compound  case  theory  remark  result
Ruddlesden-Popper-type Ba₄Hf₃O₁₀  (001) film at +2% biaxial strain, space group Cmce, the ideal Ruddlesden-Popper cell's axes a ≤ b, single domain at 0 K and fixed strain  PBEsol  not checked against measurements; functionals give different space groups  permittivity between fields of ±1 MV/cm (normal to the film) 23.3; polarization induced by 1 MV/cm (normal to the film) 1.97 μC/cm²; energy density stored at 1 MV/cm (normal to the film) 0.99 J/cm³
Ba-substituted perovskite SrTiO₃ (4 Ba on Sr sites per 8 formula units)  one quasi-random cell, (111) film at -2% biaxial strain, space group Cc, pseudocubic axes a ≤ b ≤ c, single domain at 0 K and fixed strain  r2SCAN+rVV10 with PBEsol's Born charges and ε∞  this method missed its lab check; functionals disagree on whether it's polar; for one orientation of the dopants; seems to include a switch that may be irreversible; the cell is polar, so this may be a frozen ferroelectric's response; omits the quantum motion that keeps real SrTiO3 non-polar  permittivity between fields of ±1 MV/cm (normal to the film) 333; polarization induced by 1 MV/cm (normal to the film, in the stiffer sense) 8.40 μC/cm²; energy density stored at 1 MV/cm (normal to the film, in the stiffer sense) 3.71 J/cm³
a (001) superlattice of perovskite SrTiO3 and SrHfO3  1 and 3 cation planes in turn, stress-free, space group Pc, pseudocubic axes a ≤ b, single domain at 0 K and fixed strain  PBEsol  not checked against measurements; the cell is polar, so this may be a frozen ferroelectric's response; omits the quantum motion that keeps real SrTiO3 non-polar  permittivity between fields of ±1 MV/cm (normal to the layers) 39.7; polarization induced by 1 MV/cm (normal to the layers, in the stiffer sense) 3.42 μC/cm²; energy density stored at 1 MV/cm (normal to the layers, in the stiffer sense) 1.71 J/cm³; polarization induced by 1 MV/cm (normal to the layers, in the softer sense) 3.44 μC/cm²; energy density stored at 1 MV/cm (normal to the layers, in the softer sense) 1.71 J/cm³
anatase TiO2 with 1 Lu for Ti and 1 F for O in 16 formula units  lowest arrangement found, stress-free, space group Pm, the ideal anatase cell's axes a ≤ b, single domain at 0 K and fixed strain  r2SCAN+rVV10 with PBEsol's Born charges and ε∞  this method missed its lab check; functionals disagree on whether it's polar; the cell is polar, so this may be a frozen ferroelectric's response  permittivity between fields of ±1 MV/cm (along b) 80.1; polarization induced by 1 MV/cm (along b, in the stiffer sense) 6.04 μC/cm²; energy density stored at 1 MV/cm (along b, in the stiffer sense) 2.79 J/cm³; polarization induced by 1 MV/cm (along b, in the softer sense) 7.97 μC/cm²; energy density stored at 1 MV/cm (along b, in the softer sense) 2.91 J/cm³
perovskite BaTiO₃ with 1 K for Ba and 1 Ta for Ti per 8 formula units  a single quasirandom cell relaxed at zero stress, Cm, a ≤ b ≤ c in the pseudocubic frame, one domain at 0 K, clamped strain  r2SCAN+rVV10 with PBEsol's Born charges and ε∞  this method missed its lab check; the cell is polar, so this may be a frozen ferroelectric's response  permittivity between fields of ±1 MV/cm (along b) 56.1; polarization induced by 1 MV/cm (along b, in the stiffer sense) 4.08 μC/cm²; energy density stored at 1 MV/cm (along b, in the stiffer sense) 1.94 J/cm³; polarization induced by 1 MV/cm (along b, in the softer sense) 5.68 μC/cm²; energy density stored at 1 MV/cm (along b, in the softer sense) 3.05 J/cm³
perovskite-type SrHfO₃ with 2 Nd and 1 vacancy, both on the Sr sublattice, per 8 formula units  lowest-energy configuration found, zero stress, space group Pm, pseudocubic axes a ≤ b ≤ c, single-domain response at 0 K and constant strain  PBEsol  not checked against measurements  permittivity between fields of ±1 MV/cm (along a) 28.1; polarization induced by 1 MV/cm (along a, in the stiffer sense) 2.38 μC/cm²; energy density stored at 1 MV/cm (along a, in the stiffer sense) 1.18 J/cm³; polarization induced by 1 MV/cm (along a, in the softer sense) 2.41 μC/cm²; energy density stored at 1 MV/cm (along a, in the softer sense) 1.20 J/cm³